Simulation summary

Compound  System  Theory  Remark  2D density of O(film)···N(electrode) close contacts [per nm²]  Smallest interatomic separation between film-side O and electrode-side N [Å]  avg. contact length, film O to electrode N [Å]  2D density of Hf(film)···N(electrode) close contacts [per nm²]  Smallest interatomic separation between film-side Hf and electrode-side N [Å]  avg. contact length, film Hf to electrode N [Å]
a shorted capacitor of polar (Pca21) HfO2 (111) between N-ended MoN(0001) electrodes  6 cation planes thick, NiAs-type MoN strained to fit the film, abrupt single-domain model, polarization counted from cubic fluorite, at the interface that the polarization points toward  r2SCAN+rVV10  not checked against measurements; the electrode is strained by up to 5.9%; an electrode reconstructed  4.5  1.35  1.36  15.6  2.26  2.52
(111)-oriented polar orthorhombic HfO2 (space group Pca2_1) between short-circuited nitrogen-terminated WN(0001) electrodes  6 cation planes thick, NiAs-type WN strained to fit the film, abrupt single-domain model, polarization counted from cubic fluorite, at the interface that the polarization points toward  r2SCAN+rVV10  not checked against measurements; the electrode is strained by up to 5.0%; an electrode reconstructed  4.5  1.38  1.39  15.6  2.21  2.46